Relaxed structures from a DFT study of these cases:
- an N vacancy with added O near the interface of Si3N4 on the polar faces of Al0.25Ga0.75N
- an N vacancy near the interface of Si3N4 on the polar faces of Al0.25Ga0.75N

They can include metastable forms and reference structures, such as a clean host or a free molecule. Learned potentials proposed many of the starting structures, and made any amorphous part.

A periodic cell (Al20Ga55H21N145OSi50, charge -1), relaxed in HSE06:
292
Lattice="11.4786 0 0 -0.4415 11.4701 0 -0.3003 -0.2072 23.7841" pbc="T T T"
H 7.293 10.319 0.013
N 10.201 1.2 0.467
N 0.041 6.631 0.53
N 9.175 4.408 0.672
N 6.992 1.979 0.785
N 3.831 2.714 0.826
N 0.753 3.521 0.83
N 6.091 5.026 0.758
N 2.123 8.899 0.84
N 10.565 9.681 0.821
N 4.305 11.075 0.765
N 1.637 0.415 0.947
N 3.099 5.806 0.943
N 8.306 7.373 0.912
N 5.243 8.042 0.905
N 7.472 10.421 0.999
Ga 8.743 2.496 1.238
Ga 10.142 7.858 1.331
Al 9.254 10.969 1.315
Ga 6.539 0.275 1.419
Ga 3.362 0.893 1.434
Al 0.408 1.678 1.354
Ga 5.688 3.188 1.391
Ga 10.955 4.872 1.389
Ga 7.834 5.573 1.436
Al 4.76 6.268 1.446
Ga 1.79 7.05 1.374
Al 0.839 10.189 1.422
Ga 2.582 4.097 1.456
Ga 6.987 8.631 1.538
Ga 3.9 9.329 1.492
N 8.792 2.509 3.24
N 9.23 10.935 3.228
N 0.36 1.756 3.268
N 5.66 3.318 3.344
N 10.967 4.846 3.297
N 10.103 7.839 3.286
N 0.861 10.075 3.326
N 6.525 0.205 3.362
N 3.492 0.954 3.378
N 2.576 4.057 3.4
N 7.824 5.543 3.356
N 4.822 6.328 3.361
N 1.734 7.112 3.366
N 6.946 8.613 3.443
N 3.895 9.32 3.413
Ga 1.686 0.444 3.923
Ga 10.099 1.24 3.941
Ga 6.996 2.013 3.927
Ga 9.207 4.28 3.938
Al 3.041 5.83 3.93
Ga 10.547 9.645 3.933
Ga 3.903 2.754 3.99
Ga 0.804 3.521 3.966
Al 6.082 5.053 3.964
Ga -0.033 6.606 3.992
Ga 8.329 7.34 3.972
Al 5.212 8.076 4.01
Al 2.139 8.853 4.002
Ga 7.454 10.437 3.965
Ga 4.344 11.141 4.035
N 6.093 5.038 5.839
N 1.691 0.456 5.89
N 10.099 1.222 5.888
N 6.985 1.959 5.891
N 3.891 2.748 5.926
N 0.776 3.544 5.916
N 9.261 4.286 5.876
N 2.999 5.846 5.852
N -0.032 6.557 5.935
N 8.33 7.354 5.9
N 5.186 8.126 5.881
N 2.163 8.852 5.899
N 10.535 9.644 5.879
N 7.425 10.461 5.907
N 4.367 11.125 5.979
Al 6.546 0.213 6.531
Ga 8.761 2.492 6.511
Ga 5.665 3.26 6.541
Ga 2.569 4.053 6.529
Al 10.982 4.801 6.525
Ga 7.869 5.533 6.463
Ga 4.778 6.321 6.533
Al 1.719 7.095 6.503
Ga 10.107 7.866 6.535
Ga 6.968 8.649 6.491
Al 3.896 9.359 6.534
Ga 9.214 10.911 6.549
Ga 3.451 0.961 6.566
Ga 0.385 1.737 6.562
Ga 0.828 10.142 6.564
N 6.532 0.218 8.427
N 8.753 2.489 8.447
N 10.987 4.795 8.417
N 7.829 5.501 8.366
N 1.716 7.102 8.387
N 6.944 8.645 8.414
N 3.927 9.324 8.418
N 3.419 0.998 8.518
N 0.416 1.706 8.526
N 5.623 3.284 8.488
N 2.606 4.014 8.484
N 4.83 6.318 8.487
N 10.081 7.9 8.477
N 0.837 10.188 8.528
N 9.219 10.911 8.494
Ga 8.285 7.328 8.95
Ga 9.193 4.301 9.013
Ga 10.086 1.233 9.111
Ga 6.971 1.997 9.095
Al 3.889 2.758 9.104
Ga 0.836 3.525 9.139
Al 6.114 5.041 9.088
Ga 3.018 5.825 9.103
Ga -0.052 6.614 9.061
Al 5.244 8.089 9.079
Ga 2.158 8.862 9.127
Ga 7.43 10.41 9.076
Ga 4.308 11.129 9.069
Al 1.714 0.456 9.176
Ga 10.55 9.684 9.242
O 7.451 6.966 10.548
N 9.17 4.314 10.941
N 10.06 1.316 11.047
N 3.851 2.748 10.999
N 6.019 4.876 10.978
N 2.948 5.858 11.044
N -0.042 6.683 10.967
N 5.175 8.127 10.953
N 7.429 10.423 11.028
N 4.251 11.061 11.008
N 1.696 0.491 11.093
N 7.024 1.963 11.067
N 0.792 3.523 11.129
N 2.171 8.829 11.092
N 10.634 9.868 11.245
Ga 10.942 4.92 11.516
Ga 4.782 6.289 11.546
Ga 7.109 8.557 11.54
Ga 6.461 0.143 11.588
Al 0.344 1.728 11.642
Al 8.773 2.576 11.573
Ga 5.607 3.157 11.642
Ga 7.747 5.483 11.598
Ga 9.925 8.038 11.611
Al 3.917 9.28 11.62
Ga 3.465 0.972 11.706
Al 1.643 7.096 11.679
Ga 9.14 11.029 11.735
Ga 2.583 4.077 11.774
Ga 0.962 10.155 11.881
H 0.228 1.535 13.224
H 3.749 1.128 13.297
N 6.093 0.008 13.427
N 8.932 2.959 13.382
N 6.99 8.277 13.445
N 10.806 5.214 13.454
N 8.112 5.795 13.451
N 5.022 6.1 13.454
N 1.414 7.157 13.564
N 10.043 7.865 13.558
N 4.061 8.691 13.577
N 5.556 3.118 13.741
N 2.948 4.277 13.66
N 9.015 0.019 13.808
N 1.6 9.846 13.834
H 6.532 3.364 13.932
H -0.002 4.549 13.858
Si 9.169 4.582 13.916
Si 8.433 7.443 13.977
Si 5.498 7.614 14.028
H 4.275 9.621 13.967
Si -0.196 6.858 14.118
Si 4.55 4.653 14.207
H 0.447 2.661 14.299
Si 2.395 8.352 14.321
H 9.317 10.992 14.344
Si 5.593 1.339 14.444
Si 6.956 11.193 14.486
Si 8.831 1.732 14.562
N 0.556 3.392 15.014
N 7.252 1.389 15.148
Si 2.176 3.906 15.125
Si 0.903 10.609 15.117
N 1.525 0.812 15.385
N 10.677 10.659 15.537
N 9.205 4.335 15.586
N 3.366 2.743 15.714
N 5.688 7.656 15.749
N 8.463 7.844 15.714
N 4.656 0.469 15.776
N 10.093 1.848 15.765
N 6.593 10.18 15.791
N 4.702 4.834 15.945
N -0.373 6.78 15.88
Si 10.613 3.469 16.017
N 2.806 8.048 16.022
Si -0.101 0.818 16.131
Si 3.023 1.182 16.146
H 9.054 5.131 16.19
N 1.95 5.248 16.265
Si 7.037 8.584 16.282
Si 9.811 7.58 16.738
Si 4.377 7.933 16.746
Si 4.535 3.345 16.837
N 1.287 10.035 16.762
Si 5.271 10.866 16.773
H 6.406 2.047 16.914
Si 0.494 5.748 17.01
Si 3.446 5.396 17.055
Si -0.365 10.207 17.152
Si 2.512 9.164 17.445
N 4.247 9.578 17.385
N 11.062 4.212 17.468
N 5.691 2.36 17.576
H 6.811 6.057 17.695
N 2.593 1.359 17.794
N 10.304 8.916 17.788
N -0.15 0.323 17.86
N 9.405 6.437 17.944
N 6.848 0.124 18.032
N 4.062 6.703 17.953
N 7.081 8.769 18.003
N 3.506 4.01 18.065
H 2.026 0.627 18.192
N 0.608 6.742 18.449
H 8.749 2.144 18.508
Si 7.934 6 18.646
Si 7.369 10.361 18.725
Si 2.676 2.736 18.794
Si 10.06 3.893 18.902
Si 5.91 1.283 19.003
N 9.643 2.212 18.986
N 8.354 4.435 19.196
Si 10.569 6.515 19.227
N 2.113 8.845 19.187
Si 10.362 0.688 19.274
N 8.977 10.673 19.354
Si 10.111 9.299 19.483
Si 6.502 8.128 19.563
Si 4.274 6.283 19.669
N 4.983 -0.057 19.809
N 1.3 3.035 19.822
Si 1.605 7.267 19.789
N 10.928 4.979 19.933
N 3.808 2.302 19.987
N 5.425 4.911 20.031
N 2.566 5.864 20.13
N 7.499 6.865 20.099
N 4.897 7.929 20.122
N 6.396 2.49 20.22
N 9.9 7.778 20.171
N 6.64 9.757 20.166
Si 7.104 4.06 20.29
N 2.14 0.321 20.359
N -0.024 9.892 20.436
Si 1.721 10.064 20.42
Si 1.124 4.661 20.465
Si 4.895 3.371 20.61
Si 4.786 9.745 20.647
Si 3.773 0.737 20.651
Si 1.13 1.603 20.901
N 10.99 0.938 20.996
H -0.382 10.704 20.951
Si 8.693 7.376 21.316
N 0.698 7.365 21.404
H 0.151 8.223 21.351
N 3.144 9.892 21.515
Si 7.264 10.093 21.763
N 8.376 0.277 22.017
N 7.349 4.324 22.029
N 0.772 4.829 22.179
N 9.544 6.03 22.21
N 8.199 8.743 22.172
H 7.573 0.822 22.345
N 4.068 0.942 22.329
N 4.51 3.644 22.266
N 5.534 10.153 22.25
Si 9.814 1.254 22.374
N 1.668 2.299 22.39
N 10.109 3.034 22.379
H 5.466 6.139 22.39
Si -0.167 6.239 22.492
Si 8.958 4.405 22.684
Si 5.764 4.75 22.788
Si 4.053 10.83 22.801
Si 3.421 2.413 22.89
Si 0.369 3.349 22.892
H 1.889 8.679 23.604
H 10.218 9.456 23.583
H 7.954 7.33 23.687
H 4.972 7.887 23.671

A periodic cell (Al20Ga55H21N145OSi50, charge -1), relaxed in HSE06:
292
Lattice="11.4786 0 0 -0.4415 11.4701 0 -0.3003 -0.2072 23.7841" pbc="T T T"
H 7.246 10.338 0.009
N 10.197 1.202 0.466
N 0.04 6.629 0.533
N 9.177 4.41 0.673
N 6.985 1.985 0.787
N 3.83 2.714 0.83
N 0.752 3.519 0.832
N 6.088 5.029 0.762
N 2.115 8.901 0.837
N 10.554 9.681 0.816
N 4.302 11.076 0.766
N 1.629 0.414 0.939
N 3.095 5.805 0.948
N 8.299 7.372 0.906
N 5.231 8.041 0.901
N 7.459 10.425 0.991
Ga 8.736 2.501 1.237
Ga 10.134 7.857 1.327
Al 9.241 10.97 1.306
Ga 6.529 0.283 1.421
Ga 3.353 0.893 1.432
Al 0.402 1.677 1.353
Ga 5.682 3.193 1.397
Ga 10.953 4.869 1.392
Ga 7.832 5.573 1.437
Ga 1.787 7.051 1.375
Al 0.829 10.19 1.416
Ga 2.576 4.096 1.458
Al 4.756 6.268 1.45
Ga 6.977 8.632 1.525
Ga 3.891 9.33 1.491
N 8.776 2.524 3.239
N 9.209 10.941 3.22
N 0.349 1.758 3.263
N 10.953 4.845 3.3
N 10.087 7.839 3.281
N 0.845 10.077 3.319
N 6.504 0.214 3.359
N 3.472 0.957 3.375
N 5.644 3.324 3.35
N 2.561 4.058 3.401
N 7.81 5.545 3.355
N 4.811 6.33 3.367
N 1.723 7.115 3.363
N 6.928 8.614 3.428
N 3.88 9.324 3.412
Ga 1.667 0.444 3.925
Ga 10.083 1.252 3.924
Ga 6.982 2.019 3.925
Ga 9.191 4.292 3.95
Al 3.027 5.831 3.927
Ga 10.529 9.648 3.924
Ga 7.427 10.437 3.949
Ga 3.885 2.755 3.991
Ga 0.79 3.521 3.969
Al 6.072 5.057 3.972
Ga -0.043 6.606 3.985
Ga 8.308 7.343 3.963
Al 5.198 8.081 4.01
Al 2.12 8.857 3.999
Ga 4.323 11.147 4.031
N 2.979 5.845 5.847
N 1.661 0.453 5.892
N 10.075 1.25 5.863
N 6.965 1.967 5.889
N 3.866 2.747 5.928
N 0.754 3.546 5.919
N 9.236 4.311 5.895
N 6.081 5.043 5.853
N -0.043 6.556 5.922
N 8.298 7.358 5.888
N 5.167 8.133 5.884
N 2.138 8.857 5.896
N 10.5 9.648 5.867
N 7.378 10.46 5.886
N 4.336 11.135 5.972
Al 6.513 0.222 6.522
Ga 8.738 2.51 6.508
Ga 5.639 3.26 6.535
Ga 2.546 4.055 6.532
Al 10.968 4.811 6.535
Ga 7.848 5.559 6.495
Ga 4.753 6.326 6.521
Al 1.702 7.098 6.5
Ga 10.082 7.853 6.503
Ga 6.952 8.652 6.497
Al 3.87 9.37 6.525
Ga 9.165 10.938 6.491
Ga 3.417 0.96 6.574
Ga 0.36 1.738 6.563
Ga 0.792 10.138 6.571
N 6.485 0.24 8.413
N 8.724 2.527 8.445
N 10.977 4.807 8.43
N 7.796 5.551 8.425
N 1.711 7.102 8.381
N 10.056 7.853 8.415
N 6.928 8.636 8.437
N 3.906 9.34 8.406
N 9.129 10.974 8.398
N 3.368 0.992 8.528
N 0.388 1.702 8.528
N 5.59 3.286 8.487
N 2.583 4.012 8.486
N 4.806 6.322 8.475
N 0.769 10.161 8.543
Ga 9.182 4.329 9.027
Ga 8.288 7.364 8.995
Al 5.207 8.099 9.035
Ga 10.052 1.244 9.081
Ga 6.949 2.008 9.087
Al 3.855 2.749 9.107
Ga 0.815 3.519 9.149
Al 6.078 5.032 9.053
Ga 2.999 5.821 9.102
Ga -0.056 6.639 9.067
Ga 2.139 8.863 9.139
Ga 10.395 9.665 9.118
Ga 7.383 10.432 9.074
Ga 4.274 11.143 9.072
Al 1.659 0.422 9.199
O 8.053 7.231 10.841
N 9.662 9.527 10.826
N 6.091 4.972 10.944
N 5.247 8.083 10.916
N 10.022 1.312 11.025
N 3.861 2.754 11.004
N 9.191 4.347 10.953
N 2.985 5.823 11.049
N 0.035 6.717 10.978
N 7.209 10.489 11.012
N 4.197 11.077 11.012
N 1.632 0.423 11.113
N 7.01 2.016 11.062
N 0.785 3.51 11.141
N 2.326 8.772 11.066
Ga 10.967 4.957 11.523
Ga 7.01 8.649 11.533
Ga 6.351 0.237 11.605
Al 8.772 2.605 11.567
Ga 5.618 3.225 11.623
Ga 7.808 5.553 11.607
Ga 4.791 6.284 11.556
Al 3.994 9.271 11.607
Ga 8.955 11.051 11.632
Ga 3.399 0.963 11.717
Al 0.31 1.693 11.652
Al 1.733 7.093 11.69
Ga 2.582 4.056 11.787
Ga 10.722 8.449 11.877
Ga 1.055 10.016 12.044
H 0.188 1.552 13.238
H 3.673 1.143 13.293
N 8.953 2.959 13.378
N 7.052 8.277 13.418
N 6.072 0.045 13.451
N 10.846 5.202 13.468
N 8.136 5.785 13.481
N 5.069 6.09 13.455
N 10.072 7.815 13.539
N 1.464 7.174 13.592
N 4.155 8.655 13.575
N 5.577 3.138 13.74
N 2.97 4.287 13.671
N 9.002 0.019 13.779
H 6.556 3.385 13.922
H 0.029 4.521 13.857
Si 9.2 4.573 13.927
Si 8.472 7.429 13.975
Si 5.568 7.599 14.033
H 4.343 9.594 13.957
N 1.861 9.874 13.968
Si -0.147 6.832 14.144
Si 4.574 4.655 14.217
H 0.485 2.649 14.307
H 9.319 10.975 14.263
Si 2.497 8.33 14.37
Si 5.619 1.371 14.484
Si 6.957 11.21 14.483
Si 8.861 1.727 14.552
N 0.594 3.377 15.026
Si 2.208 3.902 15.139
N 7.282 1.404 15.156
Si 1.013 10.594 15.166
N 1.571 0.807 15.4
N 10.762 10.616 15.53
N 9.243 4.313 15.595
N 10.131 1.822 15.748
N 3.412 2.747 15.722
N 8.511 7.861 15.705
N 4.694 0.487 15.813
N 5.753 7.646 15.754
N 6.618 10.186 15.787
N -0.343 6.771 15.894
Si 10.649 3.443 16.025
N 4.727 4.846 15.954
Si -0.064 0.786 16.11
N 2.875 7.999 16.064
Si 3.061 1.189 16.165
H 9.093 5.105 16.203
N 1.974 5.239 16.281
Si 7.086 8.597 16.284
Si 9.844 7.58 16.746
Si 4.449 7.917 16.769
N 1.351 10.03 16.82
Si 5.305 10.867 16.786
H 6.446 2.066 16.933
Si 4.569 3.357 16.854
Si 0.519 5.733 17.027
Si 3.473 5.407 17.066
Si -0.312 10.191 17.161
N 4.302 9.565 17.399
N 11.087 4.199 17.477
Si 2.572 9.138 17.476
N 5.731 2.379 17.595
H 6.84 6.049 17.695
N 2.615 1.371 17.805
N 10.342 8.908 17.795
N -0.128 0.311 17.85
N 9.43 6.432 17.947
N 6.88 0.128 18.042
N 4.122 6.692 17.977
N 7.119 8.773 18.006
N 3.533 4.016 18.075
H 2.043 0.638 18.194
H 8.774 2.135 18.5
N 0.636 6.732 18.463
Si 7.959 5.994 18.648
Si 7.399 10.363 18.735
Si 2.701 2.744 18.803
Si 10.082 3.885 18.909
Si 5.938 1.285 19.014
N 9.666 2.203 18.981
N 8.377 4.43 19.204
Si 10.593 6.51 19.234
N 2.156 8.826 19.211
Si 10.389 0.681 19.267
N 9.006 10.667 19.358
Si 10.138 9.293 19.487
Si 6.528 8.129 19.567
Si 4.307 6.276 19.689
N 5.006 -0.058 19.814
N 1.324 3.034 19.83
Si 1.632 7.257 19.808
N 10.949 4.973 19.94
N 3.834 2.301 19.992
N 5.452 4.904 20.047
N 2.595 5.857 20.145
N 7.522 6.862 20.098
N 4.927 7.928 20.138
N 6.421 2.484 20.238
N 9.923 7.773 20.176
N 6.663 9.756 20.171
Si 7.124 4.059 20.298
N 2.163 0.316 20.363
N 0.004 9.886 20.438
Si 1.748 10.059 20.427
Si 1.145 4.657 20.475
Si 4.919 3.365 20.624
Si 3.794 0.737 20.653
Si 4.81 9.743 20.655
Si 1.149 1.598 20.904
H -0.354 10.701 20.95
N 11.01 0.935 20.995
Si 8.713 7.373 21.318
N 0.718 7.359 21.415
H 0.175 8.219 21.358
N 3.167 9.89 21.523
Si 7.285 10.091 21.768
N 8.393 0.275 22.01
N 7.36 4.327 22.038
N 0.786 4.826 22.187
N 9.558 6.026 22.211
N 8.22 8.74 22.174
H 7.585 0.824 22.319
N 4.085 0.944 22.332
N 4.521 3.644 22.274
N 5.554 10.157 22.257
Si 9.826 1.254 22.371
N 1.68 2.296 22.394
N 10.118 3.033 22.378
H 5.476 6.142 22.393
Si -0.156 6.235 22.498
Si 8.968 4.405 22.688
Si 5.772 4.752 22.793
Si 4.068 10.831 22.804
Si 3.43 2.412 22.895
Si 0.377 3.345 22.894
H 1.884 8.679 23.602
H 10.203 9.453 23.579
H 7.949 7.325 23.681
H 4.952 7.88 23.666

A periodic cell (Al20Ga55H21N145OSi50, net moment 1 μB), relaxed in HSE06:
292
Lattice="11.4786 0 0 -0.4415 11.4701 0 -0.3003 -0.2072 23.7841" pbc="T T T"
H 7.317 10.306 0.017
N 10.204 1.203 0.471
N 0.043 6.633 0.534
N 9.177 4.41 0.676
N 6.998 1.98 0.797
N 3.837 2.717 0.83
N 0.755 3.526 0.835
N 6.096 5.027 0.764
N 2.133 8.899 0.838
N 10.571 9.681 0.823
N 4.311 11.077 0.767
N 8.312 7.372 0.92
N 5.253 8.04 0.912
N 1.644 0.415 0.953
N 3.109 5.806 0.961
N 7.48 10.419 1.005
Ga 8.75 2.499 1.239
Al 0.414 1.679 1.348
Ga 10.147 7.858 1.332
Al 9.26 10.97 1.315
Ga 6.545 0.272 1.413
Ga 3.372 0.894 1.428
Ga 5.694 3.19 1.392
Ga 10.956 4.873 1.39
Ga 7.839 5.573 1.441
Ga 1.795 7.05 1.366
Al 0.848 10.188 1.415
Ga 2.585 4.095 1.454
Al 4.772 6.268 1.452
Ga 6.995 8.631 1.542
Ga 3.91 9.329 1.488
N 8.803 2.512 3.247
N 9.24 10.933 3.231
N 0.369 1.754 3.263
N 10.973 4.842 3.303
N 10.112 7.835 3.292
N 0.874 10.07 3.323
N 6.54 0.2 3.363
N 3.509 0.951 3.374
N 5.673 3.318 3.353
N 2.587 4.05 3.401
N 7.836 5.542 3.365
N 4.839 6.325 3.374
N 1.745 7.107 3.363
N 3.912 9.317 3.413
N 6.96 8.609 3.451
Ga 1.701 0.445 3.901
Ga 10.111 1.239 3.932
Ga 7.009 2.008 3.92
Ga 9.213 4.281 3.946
Al 3.054 5.824 3.913
Ga 10.56 9.642 3.923
Ga 3.916 2.75 3.983
Ga 0.814 3.516 3.957
Al 6.1 5.05 3.973
Ga -0.019 6.6 3.982
Ga 8.339 7.335 3.972
Al 5.228 8.075 4.011
Al 2.155 8.847 3.986
Ga 7.465 10.431 3.963
Ga 4.358 11.139 4.028
N 3.017 5.834 5.842
N 1.715 0.458 5.871
N 10.113 1.22 5.881
N 7.003 1.949 5.893
N 3.912 2.742 5.925
N 0.79 3.535 5.911
N 9.265 4.291 5.898
N 6.123 5.033 5.862
N -0.012 6.544 5.932
N 8.344 7.347 5.913
N 5.211 8.122 5.894
N 2.188 8.839 5.885
N 10.554 9.637 5.874
N 7.438 10.446 5.916
N 4.386 11.121 5.979
Al 6.565 0.206 6.528
Ga 0.403 1.726 6.545
Ga 8.777 2.485 6.507
Ga 5.684 3.245 6.53
Ga 2.585 4.042 6.513
Al 10.999 4.787 6.516
Ga 7.889 5.541 6.493
Ga 4.788 6.312 6.51
Al 1.741 7.085 6.48
Ga 10.131 7.853 6.506
Ga 6.991 8.641 6.499
Al 3.912 9.359 6.519
Ga 0.861 10.141 6.518
Ga 9.229 10.91 6.53
Ga 3.471 0.955 6.557
N 6.563 0.207 8.431
N 8.773 2.487 8.445
N 11.006 4.768 8.412
N 7.847 5.54 8.449
N 1.743 7.085 8.372
N 3.95 9.322 8.411
N 3.451 0.99 8.52
N 0.441 1.685 8.509
N 5.651 3.274 8.49
N 2.63 3.998 8.473
N 4.845 6.309 8.472
N 10.113 7.864 8.452
N 6.974 8.614 8.463
N 0.89 10.183 8.473
N 9.241 10.899 8.472
Ga 8.331 7.343 8.941
Ga 9.222 4.279 9.033
Al 6.115 5.021 9.045
Ga -0.015 6.574 9.011
Al 5.24 8.082 9.024
Al 1.74 0.44 9.15
Ga 10.111 1.219 9.111
Ga 7.003 1.987 9.098
Al 3.915 2.747 9.097
Ga 0.863 3.494 9.121
Ga 3.037 5.803 9.082
Ga 2.175 8.85 9.101
Ga 10.606 9.66 9.114
Ga 7.464 10.415 9.095
Ga 4.341 11.127 9.071
N 6.139 5.004 10.939
N 0.001 6.596 10.937
O 8.35 7.359 10.908
N 5.243 8.076 10.914
N 10.094 1.298 11.034
N 3.916 2.76 10.996
N 9.204 4.304 10.962
N 2.982 5.829 11.03
N 10.659 9.648 11.05
N 7.48 10.408 11.047
N 4.301 11.042 11.014
N 1.712 0.44 11.073
N 7.055 1.979 11.068
N 0.841 3.483 11.11
N 2.213 8.79 11.068
Ga 10.991 4.83 11.534
Ga 6.511 0.165 11.629
Al 0.368 1.69 11.643
Al 8.811 2.54 11.612
Ga 5.675 3.215 11.633
Ga 7.852 5.538 11.607
Ga 4.789 6.268 11.559
Ga 10.215 7.903 11.6
Ga 6.959 8.663 11.586
Al 3.943 9.263 11.598
Ga 3.494 0.956 11.697
Al 1.693 7.061 11.668
Ga 2.611 4.044 11.778
Ga 0.953 10.109 11.848
Ga 9.286 10.959 11.826
H 0.301 1.593 13.226
H 3.718 1.143 13.289
N 8.915 2.955 13.42
N 6.975 8.247 13.423
N 6.078 0.067 13.455
N 10.806 5.192 13.455
N 8.094 5.781 13.478
N 5.002 6.105 13.453
N 1.389 7.165 13.537
N 9.991 7.796 13.463
N 4.059 8.695 13.55
N 5.538 3.166 13.708
N 2.928 4.287 13.658
N 1.565 9.841 13.818
H 6.507 3.396 13.95
H -0.017 4.526 13.895
Si 9.159 4.57 13.939
H 4.269 9.627 13.943
N 8.928 0.117 14.009
Si 8.398 7.425 14
Si 5.478 7.611 14.041
Si -0.21 6.833 14.113
Si 4.529 4.658 14.212
H 0.432 2.663 14.316
Si 2.376 8.362 14.312
H 9.256 11.047 14.43
Si 5.53 1.386 14.465
Si 6.9 11.283 14.58
Si 8.772 1.774 14.663
N 0.54 3.401 15.025
Si 2.16 3.912 15.128
Si 0.871 10.621 15.105
N 7.15 1.485 15.223
N 1.492 0.823 15.389
N 9.204 4.354 15.607
N 10.655 10.663 15.551
N 3.358 2.744 15.705
N 5.682 7.664 15.75
N 8.456 7.886 15.7
N 4.604 0.465 15.787
N 10.068 1.879 15.838
N 6.525 10.193 15.806
N 4.682 4.839 15.944
N -0.397 6.808 15.862
Si 10.612 3.485 16.048
N 2.8 8.057 16.001
Si -0.131 0.823 16.151
Si 2.988 1.188 16.158
H 9.041 5.143 16.216
N 1.933 5.269 16.251
Si 7.018 8.614 16.29
Si 9.795 7.606 16.746
Si 4.361 7.939 16.746
N 1.277 10.036 16.746
Si 4.514 3.35 16.847
Si 5.222 10.875 16.796
H 6.371 2.054 16.915
Si 0.481 5.77 17.009
Si 3.425 5.405 17.054
Si -0.369 10.214 17.161
Si 2.492 9.167 17.448
N 4.222 9.573 17.4
N 11.062 4.245 17.483
N 5.66 2.362 17.589
H 6.799 6.063 17.698
N 2.554 1.381 17.799
N 10.293 8.928 17.795
N -0.152 0.324 17.877
N 9.388 6.452 17.938
N 4.042 6.712 17.949
N 6.824 0.129 18.039
N 7.077 8.778 18.006
N 3.476 4.02 18.061
H 1.969 0.659 18.191
N 0.593 6.765 18.44
H 8.752 2.161 18.52
Si 7.921 6.008 18.65
Si 7.354 10.374 18.731
Si 2.655 2.75 18.805
Si 10.057 3.907 18.919
Si 5.895 1.293 19.011
N 9.646 2.226 18.998
N 8.349 4.446 19.2
Si 10.557 6.532 19.224
N 2.093 8.857 19.187
Si 10.354 0.697 19.286
N 8.962 10.686 19.36
Si 10.096 9.312 19.492
Si 6.491 8.135 19.568
Si 4.262 6.292 19.669
N 4.967 -0.049 19.812
N 1.282 3.047 19.833
Si 1.591 7.28 19.791
N 10.921 5.003 19.941
N 3.794 2.314 19.991
N 5.413 4.92 20.028
N 2.552 5.875 20.127
N 7.488 6.872 20.102
N 4.884 7.936 20.118
N 6.386 2.499 20.225
N 9.885 7.788 20.172
N 6.628 9.763 20.169
Si 7.097 4.068 20.293
N 2.128 0.331 20.365
N -0.037 9.9 20.446
Si 1.708 10.075 20.426
Si 1.116 4.675 20.472
Si 4.885 3.381 20.613
Si 4.773 9.752 20.649
Si 3.76 0.748 20.654
Si 1.12 1.611 20.91
N 10.982 0.943 21.006
H -0.393 10.713 20.962
Si 8.682 7.384 21.32
N 0.687 7.374 21.404
H 0.14 8.234 21.353
N 3.132 9.896 21.518
Si 7.253 10.101 21.765
N 8.368 0.283 22.024
N 7.345 4.331 22.032
N 0.767 4.839 22.186
N 9.537 6.04 22.217
N 8.188 8.751 22.177
H 7.564 0.832 22.346
N 4.062 0.947 22.332
N 4.506 3.652 22.271
N 5.524 10.157 22.251
Si 9.807 1.26 22.378
N 1.664 2.306 22.397
N 10.106 3.041 22.384
H 5.462 6.145 22.398
Si -0.176 6.247 22.493
Si 8.955 4.412 22.686
Si 5.762 4.755 22.793
Si 4.047 10.834 22.8
Si 3.42 2.42 22.893
Si 0.366 3.357 22.896
H 1.902 8.68 23.602
H 10.222 9.455 23.585
H 7.958 7.325 23.695
H 4.985 7.882 23.677
